Computed values

## amorphous In-Ga oxide (In:Ga = 1:5), O atom (bonded to 2 In and 2 Ga; 3.56 Å from the defect) at interstitial H (charge +1; as a hydroxyl; nearest metals Ga at 2.3 Å, Ga at 2.5 Å, Ga at 2.7 Å, In at 2.9 Å and In at 3.1 Å)
r2SCAN meta-GGA results
remark: such values missed their lab check; a learned potential made the glass
¹⁷O NMR quadrupolar coupling parameter C_Q: 2.64 MHz
ηQ: 0.78